Simulation summary

Formula & Space group & Method & Result \\
\hline
Na6TlF12 & #148 & DFT-r2SCAN & density of states effective mass for electrons 2.1 m0; electron effective density of states (Nc) at room temperature 7.4e+19 cm⁻³; energy distance to the next-lowest conduction band with the same spin orientation 0.33 eV; separation between the spin-up and spin-down conduction band minima 3.48 eV; hole effective mass m_p* 6.3 m0; hole DOS mass m_dh 13 m0 \\
YPS & #62 & DFT-r2SCAN & density of states effective mass for electrons 1.1 m0; electron effective density of states (Nc) at room temperature 2.8e+19 cm⁻³; energy distance from the lowest conduction band to the next 0.00 eV; hole effective mass m_p* 1.2 m0; hole DOS mass m_dh 2.1 m0; effective density of states for holes at room temperature 7.8e+19 cm⁻³ \\
Rb4CuF7 & #12 & DFT-r2SCAN & density of states effective mass for electrons 8.3 m0; electron effective density of states (Nc) at room temperature 6e+20 cm⁻³; energy distance to the next-lowest conduction band with the same spin orientation 1.06 eV; hole DOS mass m_dh 43 m0; effective density of states for holes at room temperature 7.1e+21 cm⁻³; ΔE to next VB (same spin) 0.00 eV \\
Pd2P2O7 & #12 & DFT-r2SCAN & density of states effective mass for electrons 2.4 m0; electron effective density of states (Nc) at room temperature 9.4e+19 cm⁻³; energy distance from the lowest conduction band to the next 0.63 eV; hole effective mass m_p* 4.8 m0; hole DOS mass m_dh 7.6 m0; effective density of states for holes at room temperature 5.3e+20 cm⁻³ \\
FrKBr2 & R-3m & r2SCAN+rVV10 & density of states effective mass for electrons 0.36 m0; electron effective density of states (Nc) at room temperature 5.5e+18 cm⁻³; energy distance from the lowest conduction band to the next 1.93 eV; hole effective mass m_p* 3.5 m0; hole DOS mass m_dh 5.0 m0; effective density of states for holes at room temperature 2.8e+20 cm⁻³ \\
MgIn2N2 & #166 & DFT-r2SCAN & density of states effective mass for electrons 0.098 m0; electron effective density of states (Nc) at room temperature 7.7e+17 cm⁻³; energy distance from the lowest conduction band to the next 3.27 eV; hole effective mass m_p* 0.54 m0; hole DOS mass m_dh 3.8 m0; effective density of states for holes at room temperature 1.8e+20 cm⁻³ \\
V2F7 & C2/c & r2SCAN+U & density of states effective mass for electrons 26 m0; electron effective density of states (Nc) at room temperature 3.4e+21 cm⁻³; energy distance to the next-lowest conduction band with the same spin orientation 0.02 eV; hole effective mass m_p* 27 m0; hole DOS mass m_dh 28 m0; effective density of states for holes at room temperature 3.6e+21 cm⁻³ \\
SnV2WO8 & #65 & r2SCAN+U & density of states effective mass for electrons 0.89 m0; electron effective density of states (Nc) at room temperature 2.1e+19 cm⁻³; energy distance to the next-lowest conduction band with the same spin orientation 0.38 eV; hole effective mass m_p* 3.3 m0; hole DOS mass m_dh 3.7 m0; effective density of states for holes at room temperature 1.8e+20 cm⁻³ \\